First-principles data

According to DFT (PBEsol), OsRuAs4 [P2/m] (-0.75% uniaxial strain along [001]) has a theoretical minimum vertical band gap of 0.750 eV.